Calculated properties

We ran HISS on O interstitial in low-density amorphous InGaZnO4 (5.24 g/cm³) (at a site where it rests at charge 0 as a peroxide ion, with O bonded to In at 2.15 Å, In at 2.43 Å, and O bonded to In at 2.15 Å, In at 2.23 Å) (remark: a learned potential made the glass; not checked against measurements, and a related check on crystals missed; one site in one model; includes a lasting rearrangement of the glass) and found that its transition level (0/2-) below Ec is 1.38 eV and its transition level (0/2-) above Ev is 2.09 eV.